Simulation summary

Task: estimate the PBEsol+SOC result for ScSbFe₂O₆ (R3) (remark: not the ground state).
Answer: magnetization M 0.80 μ_B/atom

Task: estimate the DD-RSH-CAM result for NiSiO3 (R-3).
Answer: magnetization M 0.40 μ_B/atom

Q: What does optB88-vdW+SOC give for Heusler SnCo₂Sc (at 10 GPa)?
A: The magnetization M is 0.26 μ_B/atom.
In experiments on SnCo2Sc (Fm-3m) at ambient pressure, the saturation moment per atom is 0.255 μB (at 4.2 or 5 K).

Q: What does rev-vdW-DF2 give for GaInTiY (F4̄3m) (remark: not the ground state)?
A: The magnetization M is 0.26 μ_B/atom.

Q: What does vdW-DF-cx give for Co₂YP₂ (I4/mmm) ((100) in-plane biaxial strain of -1.6%)?
A: The magnetization M is 0.25 μ_B/atom.

Task: estimate the GGA-PBEsol result for CuNiPdSi (I4̄m2) (using the PdNiCuGa cell parameters).
Answer: magnetization M 0.00 μ_B/atom

Q: What does optB88-vdW give for Ga₂Mn₂S₅ (P3̄m1) (remark: not the ground state)?
A: The magnetization M is 1.05 μ_B/atom.

Task: estimate the HSE result for layered perovskite rubidium tetrafluoromanganate(II).
Answer: magnetization M 0.00 μ_B/atom

Q: What does r2SCAN+rVV10 give for InCo₂Ta (Fm3̄m) (using the TaRu₂In cell parameters)?
A: The magnetization M is 0.50 μ_B/atom.

Task: estimate the r²SCAN result for In₃Fe₂Mn (Cmmm).
Answer: magnetization M 0.00 μ_B/atom

Q: What does DFT-LDA give for SnLiCo₂ (Fm3̄m) (using the Co₂FeSn cell parameters)?
A: The magnetization M is 0.00 μ_B/atom.

Q: What does HSE give for RhIr₃Fe₂Ta₂ (Fmmm)?
A: The magnetization M is 0.71 μ_B/atom.

Q: What does GGA-PBEsol give for RuMn₂C₆As₆ (P3̄1m)?
A: The magnetization M is 0.67 μ_B/atom.

Task: estimate the GGA-PBEsol result for rutile vanadium dioxide (P4₂/mnm) (under uniaxial strain of +1% in the [110] direction).
Answer: magnetization M 0.33 μ_B/atom

Task: estimate the HSE result for AgNiP (F-43m) (on the lattice of CuNiP).
Answer: magnetization M 0.03 μ_B/atom

Q: What does LDA (VWN) give for PtCo₃N (Pm3̄m) ((001) in-plane biaxial strain of +2%)?
A: The magnetization M is 1.00 μ_B/atom.

Task: estimate the r2SCAN+rVV10 result for CoNiO₂ (R3̄m) (using the PtCoO₂ cell parameters).
Answer: magnetization M 0.25 μ_B/atom

Task: estimate the HSEsol result for RuSrTeO₆ (P312).
Answer: magnetization M 0.22 μ_B/atom

Q: What does HSE03 give for GaCo₂Y₃ (P4/mmm)?
A: The magnetization M is 0.26 μ_B/atom.

Q: What does DFT-LDA give for L10 PdNi (remark: doubtful: the run may have ended in a false, metastable or unconverged electronic or spin state)?
A: The magnetization M is 0.00 μ_B/atom.

Task: estimate the v2-sregTM result for V₂TaS₆ (R3̄).
Answer: magnetization M 0.32 μ_B/atom

Task: estimate the r²SCAN result for Zn₂V (P6/mmm) (using the VCu₂ cell parameters).
Answer: magnetization M 0.60 μ_B/atom

Task: estimate the PBEsol+SOC result for Tl2MnSnS4 (I-42m).
Answer: magnetization M 0.00 μ_B/atom

Q: What does PBEsol+SOC give for CdNiC2O6 (R-3) (+2% biaxial strain in the (0001) plane)?
A: The magnetization M is 0.20 μ_B/atom.